| compound | symmetry | functional | Fröhlich coupling constant α for electrons | electron polaron binding energy E_p [meV] | m*_pol (electron) [m0] | Fröhlich polaron coupling constant for holes | polaron binding energy for holes [meV] | polaron-renormalised hole mass [m0] |
|---|---|---|---|---|---|---|---|---|
| AlIn2ScO6 | R3, #146 | DFT-r2SCAN | 1.34 | 108 | 0.45 | 4.70 | 398 | 15 |